Simulation summary

When the (100) surface of ThRu2Ge2 (I4/mmm) (6.4 Å film) is calculated with DFT-r2SCAN, the WF is 4.14 eV.

We ran DFT-r2SCAN on Ru₂CaSrO₆ (I-42m) (remark: doubtful: it includes the strain energy of another functional's geometry) and found that its formation energy from the elements is -2.06 eV/atom.

When an In atom occupying a W lattice site (In_W) in a sheet of WS₂ (sublattice concentration 1/12) is calculated with DFT-PBE, the WF is 5.42 eV.

When a (11-20)-oriented AlGaNP surface (R3m) (5.3-Å-thick slab) is calculated with DFT-PBE, the specific surface energy is 0.73 J/m^2.